First-principles data

crystal	case	functional	remark	log10 of net reaction events per site per second at 150 °C, disregarding competing reactions	log10 of net reaction events per site per second at 250 °C, disregarding competing reactions	log10 of net reaction events per site per second at 350 °C, disregarding competing reactions	log10 of net reaction events per site per second at 450 °C, disregarding competing reactions
wurtzite CoO(0001) with 5.7 bridging OH per nm² (a model of cobalt's native oxide)	reaction Mo(C6H6)2 → C12H11Mo* + H* (by C-H scission), 1.40 nm² cell, gas at 10 Pa	transition-state theory on HSE06-D3(BJ)//r2SCAN+rVV10	r2SCAN+rVV10 missed its lab check on sticking probabilities; a lower path may exist; a structure isn't fully relaxed; the product can fall back, so it assumes a further step that takes 1 s; with estimated vibrations	-27.4	-24.6	-22.7	-21.3
amorphous Si3N4 with 4.3 NH2 and 4.3 NH per nm²	reaction C2H2N3* + H2O → triazole + OH* at a full inhibitor layer of 1,2,4-triazole (bound by triazole + NH2* → C2H2N3* + NH3; 3.4 per nm²), 1.16 nm² cell, gas at 10 Pa	transition-state theory on rev-vdW-DF2//r2SCAN+rVV10	r2SCAN+rVV10 missed its lab check on layers' densities and losses; a higher saddle may lie on the way; a lower path may exist; its edge-sharing tetrahedra may be unusually reactive; one patch of a glass that a learned potential made; the loss may only thin the layer; the slab has a lower form	-18.3	-14.8	-12.4	-10.7